Calculated properties

| compound | space group | theory | average distance between Ga and its 6 nearest neighbours [Å] |
|---|---|---|---|
| Sc6InGaN8 | Immm | DFT (LDA) | 2.202 |